Crystal & Space group & System & Functional & Result \\
\hline
Sc$_7$Ni$_2$Ga & Pmmn & - & r2SCAN & theoretical E$_g$ 0.00 eV \\
Nb$_8$V$_2$Tc$_4$O$_7$ & P4/mmm & - & r2SCAN & ΔE$_f$ -1.50 eV per atom \\
Ge$_2$TeSe & R3m & temperature: 900, bands: hse06, carriers: electrons, doping: 19 & strained cells' levels (r2SCAN, without spin-orbit coupling) & conduction-band deformation potential 3.0 eV \\
Cr$_3$N & C222$_1$ & - & r2SCAN & volume 11.5 Å³ per atom \\
TiNiP & Pnma & (110) surface, non-spin-polarized & r2SCAN & γ$_{surf}$ 1.99 J m⁻² \\
NaInSn3Ge2 & P21212 & - & HSEsol & net magnetic moment μ 0.00 μB/atom \\
Ta$_2$CN & P6$_3$/mmc & spin-orbit: if heavy & the Boltzmann equation for a metal (r2SCAN, scaled by Ziman's formula, with PBEsol's spin-orbit correction) & ρ$_{ph}$(77 K) from Ziman's formula (r2SCAN, with any SOC correction) 3.67 μΩ-cm \\
NaGaTe2 & P3m1 & - & HSE06 & theoretical E$_g$ 0.00 eV \\
La$_3$Al$_2$I$_4$ & P2$_1$/m & - & r2SCAN & ΔE$_f$ -1.31 eV per atom \\
Al$_4$Si$_3$O$_{12}$ & Pnma & - & r2SCAN & theoretical density 3.39 g/cm3; signed distance to the hull of all other phases (positive above) 139 meV atom⁻¹; crystal binding energy relative to isolated atoms 6.33 eV per atom \\
V$_2$Ga$_5$ & P4/mbm & - & r2SCAN & theoretical density 6.92 g/cm3; signed distance to the hull of all other phases (positive above) -85 meV atom⁻¹; crystal binding energy relative to isolated atoms 3.67 eV per atom; DOS(E$_F$) 0.19 per eV per atom \\
Cu$_2$ZnGaSi$_2$P$_3$S$_3$ & P3$_1$ & - & r2SCAN & modulus of rigidity 50 GPa; elastic modulus (E) 126 GPa \\